{"formula": "TlPb2BrCl6", "sg": "P21/m", "xc": "DD-r2SCANH with spin-orbit coupling", "calculated energy gap [eV]": 3.22}
{"formula": "trigonal Zr2N2Se", "sg": "P-3m1, no. 164", "xc": "r2SCAN meta-GGA", "density ρ [g/cc]": 6.26, "decomposition energy (negative if stable) [meV per atom]": 13, "cohesive energy (E_coh) [eV per atom]": 6.58}
{"formula": "tetragonal LiBeN", "sg": "P4/nmm, no. 129", "xc": "TASK", "calculated TASK band gap indirectness (E_dir − E_g) [eV]": 0.31}
{"formula": "tetragonal KAlSi", "sg": "P4/nmm, no. 129", "xc": "r2SCAN meta-GGA", "magnetic moment per atom [Bohr magnetons per atom]": 0.00}
{"formula": "NdNiAl", "sg": "Pnma", "xc": "DFT (PBEsol)", "average volume per atom [Å³ per atom]": 18.7}
{"formula": "cubic PtIn2", "sg": "Fm-3m, no. 225", "case": "(331) face", "xc": "DFT (PBE)", "work function Φ [eV]": 4.20}
{"formula": "NaLuO2", "sg": "I41/amd", "xc": "r2SCAN meta-GGA", "high-frequency relative permittivity": 3.56, "wavenumber of the lowest optical phonon at the Γ point [cm⁻¹]": 91, "maximum zone-center phonon frequency with LO-TO splitting [cm⁻¹]": 577}
{"formula": "orthorhombic SrYPd2", "sg": "Pmmn, no. 59", "xc": "r2SCAN meta-GGA", "average volume per atom [Å³ per atom]": 24.9}
{"formula": "cubic SrMnO3", "xc": "r2SCAN+U", "maximum on-site magnetic moment [μ_B]": 2.51, "net magnetization [T]": 0.00, "ferromagnetic stabilization energy relative to the lowest competing magnetic order [meV per magnetic atom]": -75, "measured": "ordered moment 2.6 μB (cubic, for Mn, 77 K)"}
{"formula": "Ir/Rh(111) slab with an applied strain of −1%", "xc": "VASP (RPBE)", "d-band center [eV]": -2.07, "E_exch with layer 2 (minimum) [eV]": -0.01, "deviation of OH above the scaling line [eV]": 0.10, "η(ORR) [V]": 0.901, "hydrogen overpotential [V]": 0.17}
{"formula": "tetragonal LaPtGeSi2", "sg": "P4/nmm, no. 129", "xc": "r2SCAN meta-GGA", "average volume per atom [Å³ per atom]": 19.0}
{"formula": "Chevrel-phase PbMo6S8", "case": "compare: mixture", "xc": "RPBE", "GGA-RPBE energy gap [eV]": 0.00}
{"formula": "GaSnO3Cl", "sg": "R-3", "xc": "HSE06 hybrid DFT", "calculated direct band gap [eV]": 3.57}
{"formula": "trigonal LiSnS2", "sg": "P-3m1, no. 164", "case": "(11-22) face", "xc": "r2SCAN+rVV10", "γ_surf [J m-2]": 0.32}
{"formula": "hBN with C on B(0,-1) B(1,-1) B(1,1) N(0,-2) N(0,0) N(1,0)", "xc": "Our DFT code (HSE06)", "ZPL energy [eV]": 1.895, "Huang-Rhys factor S": 2.71, "permanent dipole difference of the optical transition [D]": 13.0, "triplet-state energy [eV]": 1.46}
{"formula": "orthorhombic Ni12Sn3Te2", "sg": "Cmmm, no. 65", "xc": "r2SCAN meta-GGA", "density ρ [g/cc]": 9.25, "decomposition energy (negative if stable) [meV per atom]": 26, "cohesive energy (E_coh) [eV per atom]": 4.26, "DOS(E_F) [per eV per atom]": 0.37}